CaCrMnP2 (space group No. 119) by GGA-PBEsol → electronic density of states near the Fermi level (within about 0.4 eV) 0.658 states/eV per atom, electron spin polarization in an energy window around EF -3.41 %, highest spin moment of any atom 1.681 μB